First-principles data

Task: estimate the PET-OMat-S (machine-learned potential) result for Nb2W2As3P5 (Cm) (-1% uniaxial strain along [010]).
Answer: energy relative to the unstrained cell 0.820 meV/atom and uniaxial stress, positive in tension -1.674 GPa

Task: estimate the GW (G0W0@PBE) result for PbSn2C3 (P3m1) (-1% uniaxial strain along [0001]).
Answer: calculated smallest direct gap 0.349 eV

Q: What does SevenNet-l3i5 (machine-learned potential) give for MoWS4 (#187) (remark: doubtful: it includes the strain energy of another functional's geometry)?
A: The energy of formation is -0.85 eV/atom.

Task: estimate the PBE+D3(BJ) result for Mo3TiSe4Te4 (#156) (-1% biaxial strain parallel to (0001)).
Answer: lattice constant a 3.374 Å, lattice constant c 26.43 Å, density 7.408 g/cm³, mean distance to the nearest neighbour 2.606 Å, shortest distance from Se to its first shell of neighbours 2.502 Å and longest distance from Se to its first shell of neighbours 2.547 Å

Q: What does DFT (PBEsol) give for B20 manganese monosilicide (-0.5% biaxial strain parallel to (001))?
A: The net moment is 0.46 μB/atom.
In the lab, unstrained MnSi (P213) shows a saturation moment per atom of 0.2 μB (below Curie temperature).

Q: What does DFT (PBE) give for a free-standing 2D crystal of FeI2 (iron(II) iodide) (both in-plane lattice constants changed by +2.4%)?
A: The density of states within about 0.2 eV of the Fermi level is 1.204 states/eV per atom, the spin polarisation near the Fermi level is -100 %, the largest spin moment on one atom is 3.469 μB, the energy relative to the unstrained cell is 6.962 meV/atom and the mean in-plane stress, positive in tension is 0.915 N/m.

Task: estimate the RPBE result for SnTiSi2O8 (#143) (remark: doubtful: it includes the strain energy of another functional's geometry).
Answer: energy of formation -2.27 eV/atom

Q: What does PET-OMat-S (machine-learned potential) give for ZnScInO4 (#160) (-0.8% biaxial strain parallel to (11-20))?
A: The energy relative to the unstrained cell is 1.043 meV/atom and the mean in-plane stress, positive in tension is -1.577 GPa.